Compound & Space group & Case & Theory & Result \\
\hline
Mo2Te3Se & P3m1 & - & r2SCAN+rVV10 & mass per unit volume 7.44 g cm⁻³; decomposition energy ΔE_d (compound minus competing phases) 21 meV per atom; cohesive energy E_c 4.10 eV/atom \\
Mn2Ni3Si3 & P21/m & - & r2SCAN & magnetic moment per atom 0.76 Bohr magnetons per atom \\
In2WO5 & P21 & - & r2SCAN & volume per atom 13.0 Å³/atom \\
Au3IrOF4 & P-1 & - & r2SCAN & formation energy -0.93 eV/atom \\
Ni2Pt3 & P4132 & - & r2SCAN & mass per unit volume 17.11 g cm⁻³; decomposition energy ΔE_d (compound minus competing phases) 89 meV per atom; cohesive energy E_c 5.31 eV/atom; density of states at the Fermi level 1.06 per eV per atom \\
CrSnSeO4 & P1 & - & r2SCAN+U+rVV10 & formation energy -1.58 eV/atom \\
Zn3InSi & Amm2 & treated as non-magnetic & r2SCAN & mass per unit volume 6.22 g cm⁻³; cohesive energy E_c 2.23 eV/atom; density of states at the Fermi level 0.309 per eV per atom \\
Gd2MoO5 & C2/m & - & r2SCAN & mass per unit volume 7.47 g cm⁻³; decomposition energy ΔE_d (compound minus competing phases) 17 meV per atom; cohesive energy E_c 6.66 eV/atom; density of states at the Fermi level 0.09 per eV per atom \\
NiTiB6N6F6 & P312 & - & r2SCAN+rVV10 & mass per unit volume 3.02 g cm⁻³; decomposition energy ΔE_d (compound minus competing phases) 42 meV per atom; cohesive energy E_c 6.16 eV/atom \\
Ti3VMn2C & Fd-3m & - & r2SCAN & mass per unit volume 5.52 g cm⁻³; decomposition energy ΔE_d (compound minus competing phases) 20 meV per atom; cohesive energy E_c 5.09 eV/atom; density of states at the Fermi level 0.70 per eV per atom \\
CaSc2Ni & P4/nmm & - & r2SCAN & formation energy -0.09 eV/atom \\
Cu2FeGaTe4 & P-4m2 & - & r2SCAN+rVV10 & volume per atom 26.4 Å³/atom \\
CoNiB & Fmmm & - & r2SCAN & mass per unit volume 8.28 g cm⁻³; decomposition energy ΔE_d (compound minus competing phases) 20 meV per atom; cohesive energy E_c 5.41 eV/atom; density of states at the Fermi level 0.54 per eV per atom \\
NiTi6N7 & R-3 & - & r2SCAN & mass per unit volume 5.58 g cm⁻³; decomposition energy ΔE_d (compound minus competing phases) 60 meV per atom; cohesive energy E_c 6.38 eV/atom; density of states at the Fermi level 0.29 per eV per atom \\
YMg3AsP2 & P3m1 & - & r2SCAN+rVV10 & formation energy -1.07 eV/atom \\
Ni2HfO5 & P1 & - & r2SCAN+U & computed electronic band gap 0.32 eV \\